First-principles data

DFT-r2SCAN run on Sr₆Y₂Ga₄O₁₅ (strontium yttrium gallium oxide) (C2) finished: electrons per atom (filled shells, O 2p) = 5.1, band centre from the valence band top (filled shells, O 2p) = -1.34 eV
DFT-r2SCAN run on Na3AlS3 (P21/c) finished: electrons per atom (filled shells, Al 3p) = 1.7, electrons per atom (filled shells, S 3p) = 5.1, band centre from the valence band top (filled shells, S 3p) = -1.33 eV